First-principles data

DFT-PBEsol run on CuBiTeSe [Pmc21], +3% biaxial strain in the (100) plane finished: E(ε) − E(0) = 7.399 meV/atom, ⟨σ_∥⟩ (tension positive) = 1.414 GPa